{"formula": "ordered Hf0.5Zr0.5O2", "sg": "Pc, no. 7", "case": "aluminum-gallium pair (AlZr–GaHf), polar orthorhombic phase, Hf and Zr in alternate (001) planes, charge -1, spin 1/2, about C1 symmetry, nucleus: Ga with 5 O at 1.92 to 2.12 Å, part of the defect, 2.31 Å from the atom with the most spin", "xc": "PBEsol on HSE06 geometries", "remark": "this charge is never the stable one", "⁶⁹Ga quadrupole coupling constant [MHz]": 31.7, "Voronoi spin population of the atom [electrons]": -0.003}
{"formula": "alpha-aluminum oxide", "case": "carbon-gallium pair (CAl–GaAl), charge +3, spin 1, about C1 symmetry, nucleus: Ga with 5 O at 1.84 to 2.11 Å, part of the defect, 3.36 Å from the atom with the most spin", "xc": "PBEsol on HSE06 geometries", "⁶⁹Ga quadrupole coupling constant [MHz]": 26.6, "Voronoi spin population of the atom [electrons]": 0.001}
{"formula": "hexagonal gallium nitride", "case": "osmium dopant on a gallium site (OsGa), charge 0, spin 1/2, about Cs symmetry, nucleus: Ga with 4 N at 1.94 to 1.97 Å, 3.32 Å from the atom with the most spin, mean of 2 alike", "xc": "PBEsol on HSE06 geometries", "⁶⁹Ga quadrupole coupling constant [MHz]": 5.37, "Voronoi spin population of the atom [electrons]": 0.005}
{"formula": "beta-Ga2O3", "sg": "C2/m", "case": "Pd on Ga's site, charge -1, spin 1, on the Ga site with 6 O at a mean 2.00 Å, about Cs symmetry, nucleus: Ga with 6 O at 1.95 to 2.10 Å, 3.1 Å from the atom with the most spin, mean of 2 alike", "xc": "hybrid DFT (HSE06)", "⁶⁹Ga quadrupole coupling constant [MHz]": 13.7, "asymmetry parameter η": 0.28, "Voronoi spin population of the atom [electrons]": -0.002, "s-orbital spin population in the atom's PAW sphere [electrons]": -0.001, "p-projected spin magnetization within the atom's PAW sphere [electrons]": -0.001}
{"formula": "monoclinic IGZO", "sg": "P2/m, no. 10", "case": "magnesium-tungsten pair (MgZn–WIn), Ga and Zn ordered in rows, charge +2, spin 1/2, on the In site with 6 O at a mean 2.19 Å, about C1 symmetry, nucleus: Ga with 5 O at 1.85 to 2.11 Å, 3.63 Å from the atom with the most spin", "xc": "PBEsol on HSE06 geometries", "remark": "sensitive to the k-mesh", "⁶⁹Ga quadrupole coupling constant [MHz]": 19.7, "Voronoi spin population of the atom [electrons]": 0.002}
{"formula": "wurtzite aluminum nitride", "case": "gallium-titanium pair (GaAl–TiAl), charge 0, spin 1/2, about C1 symmetry, nucleus: Ga with 4 N at 1.93 to 1.96 Å, part of the defect, 3.19 Å from the atom with the most spin", "xc": "DD-PBE0 on HSE06 geometries", "remark": "the sign means little, as η is near 1", "⁶⁹Ga quadrupole coupling constant [MHz]": 6.65}
{"formula": "m-zirconium dioxide", "case": "gallium-nitrogen pair (GaZr–NO), charge +3, spin 1/2, on the O site with 3 Zr at a mean 2.09 Å, about C1 symmetry, nucleus: Ga with 4 O at 1.86 to 1.97 Å and 1 N at 1.94 Å, part of the defect, 1.94 Å from the atom with the most spin", "xc": "PBEsol on HSE06 geometries", "⁶⁹Ga quadrupole coupling constant [MHz]": 29.1, "Voronoi spin population of the atom [electrons]": 0.018}
{"formula": "4H-silicon carbide", "sg": "P6_3mc, no. 186", "case": "chlorine-gallium pair (ClC–GaSi), 4H polytype, charge +1, spin 1/2, on the hexagonal site of C and the hexagonal site of Si, about Cs symmetry, nucleus: Ga with 3 C at 1.93 Å and 1 Cl at 2.36 Å, part of the defect, 3.9 Å from the atom with the most spin", "xc": "r2SCAN on HSE06 geometries", "⁶⁹Ga quadrupole coupling constant [MHz]": 105, "Voronoi spin population of the atom [electrons]": 0.000}